Calculations on the band of the umbrella of GeH3 bonded to Si (one mode per cell) at the reacting site after the step GeH4(g) → GeH3* + H* (at an adatom and the nearest rest atom (bare Si and bare Si)) on clean Si(111)-2×2 with adatoms (1.5 nm² cell) with rev-vdW-DF2 (remark: the product may have lower forms) yield a harmonic wavenumber of 747 cm-1.